DFT results

the gas-phase oxidative addition Ru(cod)(CO)2 + SiH4 → RuH(SiH3)(cod)(CO)2 (cod: 1,5-cyclooctadiene) was studied in ωB97X-D3(BJ) (remark: the path may end in a higher isomer of the product), where its ΔS$_{r}$(T = 298 K, P = 1 bar) equals -164.3 J/(mol K) and its ΣZPE(products) − ΣZPE(reactants) equals 12.3 kJ mol⁻¹.
Rh [Fm$\bar{3}$m, no. 225] ((111) biaxial tension, equal in-plane strains, zero out-of-plane normal stress) was studied in GGA-PBEsol (remark: not checked against measurements; in r2SCAN an instability sets in before the peak), where its ideal biaxial strength (first maximum of the true stress) equals 36.3 GPa and its biaxial ε$_{eng}$ at σ$_{peak}$ equals 14 %.
Within HSE, an intact N$_{2}$ molecule in the interstitial space of amorphous In–Ga–Zn oxide (In/Ga/Zn = 10/1/1) (site beside a cavity, molecular N$_{2}$ when q = 0, metal-bonded through only one N, N–Zn bond length 2.26 Å, n-type limit with E$_{F}$ at the CBM, vs. N$_{2}$ gas) (remark: a learned potential made the glass; not checked against measurements; without dispersion; one site in one model) is found to have a ΔE$_{f}$ (charge 0) of 0.76 eV.
AsH$_{3}$ adsorbed on α-cristobalite SiO$_{2}$(101) with 4.9 Si-CH$_{3}$ per nm² (molecular adsorption, coverage 0.61 nm⁻²) was studied in r2SCAN+rVV10, where its closest nonbonded contact between adsorbate H and surface O equals 2.59 angstrom and its largest As-H bond length change upon adsorption equals 0.002 angstrom.